rhodochrosite (MnCO3), temperature: 300 by Boltzmann equation in the hybrid HSE06 => mean relative phonon linewidth at 300 K (BTE, HSE06) 1.95 %, proportion of lattice thermal conductivity due to interband phonon tunnelling at 300 K (Boltzmann transport, HSE06) 6.11 %
wurtz-stannite AgCd2GaS4 by HSE => net magnetic moment μ 0.00 μ_B/atom
Ba3MoO6 (Fm-3m) by r²SCAN => net magnetic moment μ 0.00 μ_B/atom
MgGa2O4 (P2_1/c) by r2SCANh => clamped-ion dielectric permittivity ε(∞) 3.11, lowest zone-center optical phonon frequency 53 1/cm, highest phonon frequency at Γ with the non-analytical term correction 786 1/cm